When a (101)-oriented surface of Mo4BSi (#124) (7.4 Å thick) is calculated with DFT (LDA) (remark: doubtful: it includes the strain energy of another functional's geometry), the surface energy is 3.05 J/m².
When a (110) film of AlGaGe (approximately 11 Å thick, indexed in the unit cell of the ordered structure) is calculated with hybrid DFT (HSE06), the work function is 4.35 eV.
We ran r2SCAN+rVV10 on Pd5NbMg4 (#123) and found that its theoretical band gap is 0.00 eV.
When bismuth incorporated on the arsenic sublattice in Th3P4-type Th3As4 (12.5% Bi doping) is calculated with hybrid DFT (HSE06), the lattice constant a is 8.950 Å, the mean distance from the doped site to its 9 nearest neighbours is 3.243 Å and the change in volume per atom is 3.295 %.